amorphous SiO2 bearing 4.1 OH groups per square nanometer, Cl atom (in Cl2Hf; bonded to Hf; one of 2 alike) of the adsorbed product of the step O-H* + O-HfCl3* → (O)2HfCl2* + HCl (earlier: HfCl4 binds at O-H and loses Cl as HCl), adsorption density 0.69 nm⁻²; r2SCAN ΔSCF on r2SCAN+rVV10 geometries (remark: not checked against measurements; one small patch, and a learned potential made the glass; the surface is metastable, as it has a lower form; the product may have lower forms); Cl 2p3/2 binding energy shift relative to Cl bonded to Hf in gas-phase HfCl4 -0.77 eV; initial-state Cl 2p3/2 chemical shift referenced to Hf-bonded Cl in the free HfCl4 molecule -0.31 eV; final-state contribution to the Cl 2p3/2 core-level shift relative to Cl bonded to Hf in gas-phase HfCl4 -0.46 eV